DFT results

[PBEsol] Hf2ZrGe2 (P4/mbm), on the lattice of Hf2VGe2: bulk modulus = 206 GPa
[SevenNet-0 (machine-learned potential)] In8N2AsP3Sb2 (C2): bulk modulus = 54 GPa
[Stillinger-Weber (force field)] Zn4S2SeTe (Ama2): bulk modulus = 86 GPa
[PET-OMat-S (machine-learned potential)] Cr3Sn (Pm-3n): bulk modulus = 210 GPa